DFT results

- Mg2LaZn2Sn2, (11-20)-oriented film, about 9 Å thick (on the ordered crystal's own axes), with Li for the outermost Mg: PBEsol avg. NN distance r_NN 2.780 angstrom, geometric thickness (center to center of the outermost atoms) 7.350 angstrom, nearest-neighbour distance from a substitution site to the rest of the slab 2.828 angstrom
- Bi2O2BrI, neutral I-on-Br antisite in a sheet, 24-atom cell: r2SCAN+D4 (remark: doubtful) conduction band minimum below the vacuum level 4.73 eV
- Al4PAsSb2(11-20) slab (P3m1, trigonal), 8.3 Å film: HSE06 IP 5.52 eV
- Au3CuIn2 (P4mm, tetragonal), Ga(In) center (next to 6 Au and 4 Cu), 1 in 8: HSE06 substitution energy E_sub 0.07 eV
- RhSbS3, Ni(Rh) center in a sheet, 1 in 8: r2SCAN lattice parameter a 3.640 angstrom, cell parameter along the b axis 6.373 angstrom, geometric thickness (center to center of the outermost atoms) 6.083 angstrom, average distance from the dopant site to its 6 nearest neighbors 2.471 angstrom, relative change in area per atom 0.008 %
- ZrCuGa(11-20) slab (P-6m2, hexagonal), 6.2 Å film: MACE-MPA-0 (machine-learned potential) surface energy σ 1.62 J/m2
- Mg3Pb3P2TeO14 (P321): MN12-SX calculated largest spacing between adjacent energy levels near the Fermi level 4.675 eV, calculated energy gap between occupied and unoccupied states 4.675 eV [expt.: band gap 4.96 eV (trigonal)]
- Zr2Sn2S7Se (Pm, monoclinic), nanosheet, 2 layers: r2SCAN+rVV10 (remark: doubtful) conduction band minimum below the vacuum level 6.25 eV
- Cu3Au-type TiPt3, Li(Pt) center, 1 in 24: HSE06 electronic density of states near the Fermi level (within about 0.4 eV) 0.477 states/eV per atom
- SrCaSi(110) slab (F-43m, cubic), 10.4 Å film: HSE12s calculated E_g^dir 0.848 eV
- LaMn2BSi2 (P4/mmm, tetragonal), Si(Mn)[0] center, 24-atom cell, from the pure elements: PBEsol defect formation enthalpy ΔH_f 2.03 eV
- CaO4Cl2, V(Ca)[0] center in a sheet, 28-atom cell, from the pure elements: r2SCAN+rVV10 defect formation enthalpy ΔH_f 9.10 eV
- BaSr4Zn(101) slab (P4/mmm, tetragonal), 11.6 Å film: r2SCAN avg. NN distance r_NN 3.551 angstrom, z_max − z_min of the slab's atomic positions 10.49 angstrom, shortest interatomic contact 3.116 angstrom
- Ba2VO4(001) slab (I4/mmm, tetragonal), 13.3 Å film: r2SCAN surface energy σ 0.36 J/m2
- KErTe2(11-20) slab (R-3m, rhombohedral), 4.4 Å film: PBEsol avg. NN distance r_NN 3.069 angstrom, z_max − z_min of the slab's atomic positions 2.639 angstrom, shortest interatomic contact 2.924 angstrom
- MgAg2AsS4 (I-4, tetragonal): HSE06 electronic density of states near the Fermi level (within about 0.4 eV) 0.292 states/eV per atom
- ZrW2MoSe5S3 (Pm, monoclinic): PET-OMAD-S (machine-learned potential) (remark: doubtful: it includes the strain energy of another functional's geometry) formation enthalpy -0.82 eV atom⁻¹
- TaFePd14 (P4/mmm, tetragonal), In(Pd) center (site 4 of 5), 1 in 28: PBEsol electronic density of states near the Fermi level (within about 0.4 eV) 0.941 states/eV per atom, spin polarization around the Fermi energy -10.40 %, net spin magnetic moment per cell 7.935 μB, largest single-site spin moment (m_max) 3.269 μB
- Ti5W (Cmmm, orthorhombic): r2SCAN-L formation enthalpy 0.05 eV atom⁻¹
- Y8CTe4Se3 (R-3m), neutral C-on-Se antisite, 32-atom cell, from the pure elements: MACE-MPA-0 (machine-learned potential) defect formation enthalpy ΔH_f 2.66 eV
- Ni2Au2In (C2/c, monoclinic), Pb(In) center, 1 in 6: r2SCAN lattice parameter a 7.181 angstrom, cell parameter along the b axis 12.68 angstrom, lattice parameter c 4.401 angstrom, average distance from the dopant site to its 10 nearest neighbors 2.766 angstrom, ΔV_atom/V_atom 0.930 %
- D022 TaPd3 (I4/mmm, tetragonal), Si(Pd) center (site 1 of 2), 1 in 27: HSE06 substitution energy E_sub 0.28 eV
- Ta3Nb2Au (Cmmm, orthorhombic): PBEsol average volume per atom 17.3 Å3/atom
- MgTi5 (P-6m2, hexagonal): r2SCAN lattice parameter a 2.955 angstrom, lattice parameter c 14.29 angstrom
- Sr3V2O8 (R-3m, rhombohedral), Nb(V) center, 1 in 4: r2SCAN (remark: doubtful) substitution energy E_sub 0.12 eV
- HfU3N4 (Pm-3m, cubic): HSE06 (remark: doubtful) average volume per atom 13.6 Å3/atom
- Hf2Mo2C3 (P-1), neutral C vacancy (next to 4 Hf and 2 Mo), 35-atom cell: PBEsol electronic density of states near the Fermi level (within about 0.4 eV) 0.406 states/eV per atom
- Y7TaIr6Au2 (Imm2, orthorhombic), far pair: r2SCAN electronic density of states near the Fermi level (within about 0.4 eV) 0.551 states/eV per atom, pair interaction energy (negative = attractive) -0.390 eV
- Ag2B2S3Se (C2), As substituting for S (site 2 of 2), 1 in 12: r2SCAN net spin magnetic moment per cell 0.999 μB, largest single-site spin moment (m_max) 0.280 μB
- HfZr3P4 (P3m1, trigonal), V(P)[0] center (site 4 of 4), 32-atom cell: r2SCAN-L electronic density of states near the Fermi level (within about 0.4 eV) 0.418 states/eV per atom
- Mg4IrPtSi2(11-20) slab (P-6m2, hexagonal), 4.2 Å film: rMS-RPBEl electronic density of states near the Fermi level (within about 0.2 eV) 0.557 states/eV per atom
- CaSc2In3(101) slab (P4/mmm, tetragonal), 13.6 Å film: r2SCAN+D3(BJ)-ATM electronic density of states near the Fermi level (within about 0.2 eV) 0.642 states/eV per atom